1. gaseous MoCl5(thf)⁺, singlet, cation of: pentachloro(tetrahydrofuran)molybdenum: ωB97X-D3(BJ) Mo Hirshfeld charge 0.78 e, least positive chlorine partial atomic charge (Hirshfeld) -0.04 e, highest Hirshfeld charge on any Cl atom 0.05 e, Hirshfeld charge of the coordinated thf 0.32 e